Crystal, Symmetry, System, Method, Remark, Result
SbTeSe, C2/m, "(100) surface, 18.8 Å film", DFT-PBEsol, -, surface energy γ 0.18 J m-2
monoclinic La₄BiAs₂Te, P2/m, -, AM05, -, mean density of states in a window of roughly ±0.4 eV centred on EF 0.349 states/eV per atom
L12 FePd₃, Pm3̄m, "Cu_Pd, on 1 of 24 sublattice sites", DFT-PBEsol, -, mean density of states in a window of roughly ±0.4 eV centred on EF 1.025 states/eV per atom; electron spin polarization in an energy window around EF -53.54 %; net spin magnetisation per cell 33.15 μB; maximum atom-resolved spin moment 3.297 μB
tetragonal Sr₂CrTaO₆, I4/m, -, DFT (r2SCAN), not the ground state, maximum atom-resolved spin moment 2.503 μB
CdZn3S2Se2, R3m, "neutral Zn vacancy (next to 4 S), 32-atom cell, from the pure elements", PET-OMat-S+D3(BJ) (machine-learned potential), -, defect formation energy 3.78 eV
(112̄0) rhombohedral La₅NS₄ surface, R3̄m, thickness t = 6.0 Å, r2SCAN+SOC, -, mean density of states in a window of roughly ±0.2 eV centred on EF 0.512 states/eV per atom
silver (Ag), -, "thin film exposing the (311) face, ~10 Å thick, outermost Ag replaced by Pt", DFT-PBEsol, -, E_vac − EF 5.51 eV
Fr4HfTe4, Fmm2, -, DFT (r2SCAN), -, cell volume per atom 53.9 Å^3/atom
orthorhombic Sn₅Si₇, Pmm2, "V_Si[0] (site 3 of 7), calculated in a cell of 24 atoms", mBEEF, doubtful, net spin magnetisation per cell 0.203 μB; maximum atom-resolved spin moment 0.034 μB
monoclinic BaGeAs₂O₈, C2/m, "Geᵢ[0], 36-atom host supercell, chemical potentials taken from the elemental phases", hybrid DFT (HSE06), -, defect formation energy 1.68 eV
(100) orthorhombic InGa₂As₂Sb surface, Imm2, thickness t = 8.4 Å, hybrid DFT (HSE06), -, CBM depth below vacuum 3.63 eV
tetragonal Ta₃B₂, P4/mbm, "Au_Ta (12-fold site), on 1 of 18 sublattice sites", PET-MAD-S 1.6 (machine-learned potential), -, substitution energy 1.47 eV